First-principles data

Calculations on the gas-phase protolysis RhF6 + HCOOH → Rh(HCOO)F5 + HF with ωB97X-D3(BJ) yield a length of the reacting Rh–F bond in the first reactant of 1.81 angstrom, a Mayer bond order (MBO) of the reactive Rh–F bond in the first reactant of 0.90, a Rh Hirshfeld charge (first reactant) of 1.05 e, a separation between the H and O atoms of the second reactant's reacting bond of 0.97 angstrom and a Mayer bond order in reactant 2 of the H–O bond involved in the reaction of 0.95.